DFT results

crystal	case	method	remark	result
amorphous In₂O₃ network	one H2 molecule	transition-state theory on rev-vdW-DF2 on r2SCAN+rVV10 geometries	not checked against measurements; a learned potential made the glass; for the intact gas, which may also react with the glass; uncertain by an order of magnitude or more; a real film may be far more permeable; in some cells a lower path may be missing, or the barrier is only a lower bound for its path	lg P at 25 °C (permeability P in mol/(m·s·Pa), dilute permeant, median over 5 cells) -50.5; lg P at 200 °C (permeability P in mol/(m·s·Pa), dilute permeant, median over 5 cells) -36.9; lg P at 400 °C (permeability P in mol/(m·s·Pa), dilute permeant, median over 5 cells) -30.0
amorphous TiSi₂O₆ network	one triplet O2 molecule, at one cell's bottleneck, in a ring of 2 Ti, 4 Si and 6 O atoms, centred 1.97 Å from the nearest atom of the undisturbed glass, closest contact O to O 2.52 Å	transition-state theory on r2SCAN+rVV10	not checked against measurements; a learned potential made the glass; the search can miss sites where the gas takes an electron or reacts; uncertain by an order of magnitude or more; a real film may be far more permeable	log_10 of the 25 °C dilute-gas permeability through that cell, expressed in mol s⁻¹ m⁻¹ Pa⁻¹ -27.8; log_10 of the 200 °C dilute-gas permeability through that cell, expressed in mol s⁻¹ m⁻¹ Pa⁻¹ -23.2; log_10 of the 400 °C dilute-gas permeability through that cell, expressed in mol s⁻¹ m⁻¹ Pa⁻¹ -20.8; log_10 of the 900 °C dilute-gas permeability through that cell, expressed in mol s⁻¹ m⁻¹ Pa⁻¹ -18.3